Computed values

According to r2SCAN+rVV10, EtSH adsorbed on GaN(10-10), with one OH on each top Ga and one H on each top N (molecular adsorption, coverage 1.01 nm⁻²) has a d_min(H···O) for S-H···O hydrogen bonds donated by the adsorbate of 2.01 Å and a largest S-H bond length change, adsorbed minus free molecule of 0.012 Å.